Simulation summary

sulvanite-type Cu3TaS4(111) surface, top layer Ta, then 3 S and, on the other side, top layer 3 Cu, then S by DFT (r2SCAN) → average surface energy 0.74 J m-2, mean direction-averaged surface stress (tensile positive) 0.4 N/m
CaLa4Si3O13(10-10) surface in P63, top layer O, then O and SiO, from the bulk band edges by hybrid DFT (HSE06) → VBM depth below vacuum 7.72 eV
Hg4ZnTe5(10-11) surface in R3m, top layer Te, then Hg, Te, Hg, Te and Zn by r2SCAN+rVV10 → WF 4.58 eV
Cu2SiS3 in Cmc21, interchange of one Cu atom and one Si atom, charge: 0 by DFT (r2SCAN) → energy required to interchange two atoms on nearby lattice sites 2.43 eV
β-Ga2O3, interstitial P, defect formation energy minimized over growth conditions by r2SCAN with HSE06 band edges → E_form at the VBM (q = -1) 8.57 eV
BiScO4(311) surface in Cmmm, top layer O, then O and BiSc by DFT (r2SCAN) → computed band gap at the surface 0.21 eV
Cs3SbS4·H2O(001) surface in P21/c, top layer Cs, then S by r2SCAN+rVV10 → surface energy σ 0.23 J m-2
Ba2La2CoTe2O12(0001) surface in R-3, top layer Ba, then 3 O, from the bulk band edges by hybrid DFT (HSE06) → electron affinity (EA) 0.78 eV
Cr2C in Pnnm, (110) surface, ending in Cr over Cr and 2 C by DFT (r2SCAN) → local magnetic moment of the topmost Cr atoms 2.94 μB
zinc-blende GaAs, Ar hopping between interstitial positions, net charge 0 by DFT (r2SCAN) → migration energy barrier for 3D percolation 1.03 eV
SrBi2Nb2O9 in Cmc21, Bi antisite on the Nb site by r2SCAN with HSE06 band edges → FWHM at 300 K of the luminescence from hole capture by a centre of charge -2 0.58 eV
corundum Al2O3, Ni hopping between interstitial positions, doubly positive, unpaired electrons: 2 by RPA+ on r2SCAN's orbitals (remark: By the program's test, r2SCAN's top is a crossing of two electronic states, and not a smooth saddle; this method missed its lab check) → migration energy barrier for 3D percolation 3.47 eV
AgTaO3 in R-3c, O monovacancy by r2SCAN with HSE06 band edges (remark: further charges may be stable) → FWHM at 300 K of the luminescence from hole capture by a centre of charge 0 0.52 eV
HfZrO4 in Pc, Mg on Hf's site next to Sr on Hf's site, an ordered alloy by PBE0 (remark: the host may rearrange around Mg_Hf–Sr_Hf(-2)) → transition level (2−/0) above Ev 1.51 eV, transition level (4−/2−) above Ev 2.39 eV
Hf7TiO16 in P1, O-site F, Wyckoff position 1a (0.35, 0.71, 0.39) by hybrid DFT (HSE06) (remark: further charges may be stable) → donor level (0/+) above Ev 3.51 eV, donor level (0/+) below Ec 1.24 eV
Sb2AsSe2 in C2/m, (20-1) surface, ending in Sb over SbAsSe by r2SCAN+rVV10 → surface energy σ 0.27 J m-2
UFe2Si2 in I4/mmm, (001) surface, ending in half a plane of U over Si by DFT (r2SCAN) → local magnetic moment of the topmost U atoms 2.20 μB
molybdite (MoO3), Mo-site Sb by r2SCAN+rVV10 with HSE06 band edges → zero-phonon line energy E_ZPL for capture of a hole by the defect with charge -1 2.04 eV, lattice relaxation energy for hole capture by the -1 charge state 0.95 eV, average phonon energy for hole capture in charge state -1 63 meV, S (Huang–Rhys, lower bound) for h⁺ capture at q = -1 15.0, classical barrier ΔEb for non-radiative hole capture in the -1 charge state 0.32 eV, Eem (radiative h⁺ capture, initial charge -1) 1.10 eV
RuP3O9 in P-1 by DFT (r2SCAN) → NN P–O separation 1.49 Å, NN Ru–O separation 2.03 Å
InBr3 in R-3, In-site Sn by r2SCAN+rVV10 with HSE06 band edges → unpaired-electron count n_unp at a net charge of +1 0.00, unpaired-electron count n_unp at a net charge of 0 1, unpaired-electron count n_unp at a net charge of -1 0.00
Mg2SnGeP4(110) surface in I-4, top layer P, then MgSn, from the bulk band edges by DFT (r2SCAN) → VBM depth below vacuum 5.53 eV
Y4MgZn3(011) surface in Pmmm, top layer Mg (out of YMg), then YZn by DFT (r2SCAN) → WF 3.47 eV
Mg2CdSe3 in Cc, Mg vacancy, site 4a at 0 0.08 0, in the growth that favours it most by r2SCAN+rVV10 with HSE06 band edges → E_form at the VBM (q = +4) 1.92 eV, E_form at the VBM (q = +3) 1.23 eV, E_form at the VBM (q = +2) 1.12 eV, E_form at the VBM (q = 0) 2.70 eV, E_form at the VBM (q = -1) 3.25 eV, E_form at the VBM (q = -2) 5.03 eV
cubic double perovskite Ba2YTaO6(110) surface, top layer 2 O, then Ba2YTaO2, from the bulk band edges by DFT (r2SCAN) → VBM depth below vacuum 5.91 eV
C32H24N2O8Rh2(001) surface in C2/m, top layer H, then C, 2 H, 2 C, 2 C, 2 H, C, H, C, C, 2 H and C2O2, from the bulk band edges by r2SCAN+rVV10 → electron affinity (EA) 2.46 eV
wurtz-stannite Cu2MgSiS4, Mg-site Co, defect formation energy minimized over growth conditions by r2SCAN with HSE06 band edges → E_form at the VBM (q = +1) 0.27 eV, E_form at the VBM (q = 0) 0.03 eV, E_form at the VBM (q = -1) 1.94 eV, E_form at the VBM (q = -2) 5.52 eV
double perovskite La2ZnPtO6, interstitial H, defect formation energy minimized over growth conditions by r2SCAN with HSE06 band edges → E_form at the VBM (q = +1) -0.32 eV, E_form at the VBM (q = 0) 2.20 eV, E_form at the VBM (q = -1) 4.39 eV
SmRu2B2 in Fddd, (010) surface, ending in B over SmRu2 by DFT (r2SCAN) → surface energy σ 2.11 J m-2
Rh2O3(II)-type In2O3, interstitial Li by hybrid DFT (HSE06) → donor level (0/+) above Ev 2.46 eV, donor level (0/+) below Ec 0.01 eV
Ca3Ga2P4 in C2/c, Ga on P's site, site 8f at 0.11 0.33 0.48 by DD-RSH-CAM → double donor level (+/2+) above Ev 0.19 eV, double donor level (+/2+) below Ec 1.65 eV, donor level (0/+) above Ev 0.36 eV, donor level (0/+) below Ec 1.48 eV, acceptor level (−/0) above Ev 0.64 eV, acceptor level (−/0) below Ec 1.20 eV
BaMo6S8 in R-3, (01-12) surface, ending in half a plane of S over Mo by DFT (r2SCAN) → surface energy σ 0.53 J m-2
Mg6Ge2Si(001) surface in Immm, top layer a half-occupied layer of Mg2Si, then Mg2Ge, from the bulk band edges by hybrid DFT (HSE06) → VBM depth below vacuum 3.87 eV